We ran PBE0-D3(BJ)//ωB97X-D3(BJ) on the gas-phase dissociation CrO2H(OiPr) → CrO2H + OiPr (remark: not checked against measurements; the double hybrid and the other functionals disagree) and found that its energy required to break the bond at T = 0 K is 3.53 eV.
We ran PBE0-D3(BJ)//ωB97X-D3(BJ) on the reaction Si(CF3)Cl3(g) → Si(CF3)Cl2(g) + Cl(g) (remark: not checked against measurements) and found that its energy required to break the bond at T = 0 K is 4.62 eV.
We ran PBE0-D3(BJ)//ωB97X-D3(BJ) on the gas-phase dissociation Rh(OMe) → Rh + OCH3 (remark: not checked against measurements; a ground state's spin is unsure; an atom's spin-orbit lowering may be too small) and found that its energy required to break the bond at T = 0 K is 2.38 eV.
When the gas-phase dissociation ClF3 → ClF2 + F is calculated with ωB97M-V//ωB97X-D3(BJ) (remark: not checked against measurements), the energy required to break the bond at T = 0 K is 2.01 eV.